Calculated properties

rev-vdW-DF2 run on OH-terminated α-cristobalite SiO2(101) with 4.9 single Si-OH groups per nm², band of the O-H stretch of hydrogen-bonded OH bonded to Si (one mode per cell) at the reacting site after the step Hf-O-H* + ZrCl4 → Hf-O-ZrCl3* + HCl (earlier: HfCl4 binds at O-H and loses Cl as HCl, then H2O replaces the grafted group's Cl with OH, releasing HCl (three times)), simulation cell of 1.6 nm² (remark: such values missed their lab check in r2SCAN+rVV10; the product may have lower forms) finished: harmonic frequency ω = 3396 cm^-1
PBEsol run on otherwise H-passivated Si(001)-(2×1) surface, band of the antisymmetric stretch of H bonded to two Si (one mode per cell) at the reacting site after the step Cl* + H* → HCl(g) (with both atoms from the first of two neighbouring top atoms that aren't dimerised (SiH-Cl and SiH-H); each site atom also has an outer H), simulation cell of 2.4 nm² (remark: the product may have lower forms) finished: harmonic frequency ω = 1538 cm^-1
r2SCAN run on beta-N4Si3, hafnium–magnesium defect pair (HfSi–MgSi), charge -2, C1 but nearly Cs symmetry, local vibrational mode: the 4th highest of 4, mostly of atoms other than the defect's Mg, in a phonon gap (remark: its lab check passed, but had no case like this; may lie within the host's longitudinal optical band) finished: harmonic frequency ω = 777 cm^-1, harmonic mode frequency ω (defect Mg as ²⁶Mg instead of ²⁴Mg) = 775 cm^-1, harmonic vibrational frequency with one ¹⁴N atom 1.93 Å from the defect's Mg replaced by ¹⁵N = 760 cm^-1
r²SCAN+rVV10 run on hydroxylated (-111) surface of monoclinic HfO2 with 2.3 terminal OH/nm² and 2.3 bridging OH/nm², band of the Zn-O stretch of O bonded to two Hf and Zn (mixed with the motion of the slab's own bonds; 2 modes per cell) at the reacting site after the step O-H* + ZnEt2 → O-ZnEt* + C2H6, simulation cell of 1.3 nm² (remark: such values missed their lab check in r2SCAN+rVV10; the product may have lower forms; less sure, as it couples to atoms that were held) finished: intensity-weighted band centre (harmonic) = 681 cm^-1, harmonic frequency of the deuterated isotopologue (D replacing H) = 682 cm^-1